First-principles data

Sr2Pt2Al (space group Fdd2)
functional: DFT-r2SCAN
shear modulus: 32 GPa
Young's modulus: 84 GPa

RuCu3O6 (space group R-3), (12-32) slab
functional: DFT-r2SCAN
adsorption energy of H by r2SCAN: -1.88 eV
adsorption energy of CH3 by r2SCAN: -0.43 eV
adsorption energy of H less that of CH3 by r2SCAN: -1.45 eV

CuSbTe (space group I41md)
functional: DFT-r2SCAN
energy above competing phases: 103 meV/atom
states at Fermi level: 0.25 per eV per atom

ordered Mg0.5Zn0.5Al2O4 (space group Pmma)
functional: DFT-r2SCAN
magnetic moment: 0.00 μB/atom

K6Au2PbO2 (space group Fd-3m)
functional: r²SCAN+rVV10
magnetic moment: 0.00 μB/atom

Al2CdBr8 (space group Pc)
functional: r²SCAN+rVV10
shear modulus: 8 GPa
Young's modulus: 19 GPa

Al3Ga4Zn2Ni9 (space group P31m)
functional: DFT-r2SCAN
formation energy: -0.45 eV/atom

wurtzite BeTe, (21-30) slab
functional: r²SCAN+rVV10
surface energy: 0.55 J/m2

Hf2Sc3B4N3 (space group P63/mmc)
functional: DFT-r2SCAN
magnetic moment: 0.00 μB/atom

Zr4As2O13 (space group C2)
functional: DFT-HSE06
theoretical least direct gap: 5.31 eV
theoretical band gap with spin-orbit coupling: 5.27 eV

Cu31YO48 (space group R3)
functional: r²SCAN+U
bulk modulus: 177 GPa

NdCu3Se2S (space group Pnma)
functional: HSE06+D3
volume: 18.2 Å³/atom

Sc3O2Se2 (space group R-3m), (10-11) slab
functional: DFT-r2SCAN
adsorption energy of whole NH3 in r2SCAN: -1.03 eV

PbPd5 (space group P-3m1)
functional: DFT-r2SCAN
bulk modulus: 157 GPa

HfSiTe (space group P4/nmm)
functional: r²SCAN+D4
theoretical band gap: 0.00 eV

AlW2GeSi2 (space group Aem2), (0 1 0) slab
functional: DFT-r2SCAN
work function: 4.23 eV

Ac2Pb2O7 (space group Fd-3m)
functional: r²SCAN+rVV10
shear modulus: 62 GPa
Young's modulus: 162 GPa

Ta2Sc4C5 (space group C2/m)
functional: DFT-r2SCAN
remark: the magnetic order is undecided
magnetic moment: 0.07 μB/atom

BiCuCa (space group P63/mmc)
functional: r²SCAN+rVV10
formation energy: -0.57 eV/atom

TiSeS (space group P63mc), (11-20) slab
functional: r²SCAN+rVV10
surface energy: 0.94 J/m2

Nb3S4 (space group P63/m)
functional: B3LYP
formation energy: -1.26 eV/atom

SnHgAg2Se3S (space group Cm)
functional: G₀W₀@r²SCAN (with r²SCAN's spin-orbit coupling added)
theoretical least direct gap by G0W0 with spin-orbit coupling: 0.36 eV
theoretical excess of the least direct gap over the band gap by G0W0 with spin-orbit coupling: 0.02 eV

TaW2MoN6 (space group Cmcm)
functional: DFT-PBEsol
formation energy: -0.62 eV/atom

MoNbZrHf2C5 (space group P63mc)
functional: DFT-r2SCAN
magnetic moment: 0.00 μB/atom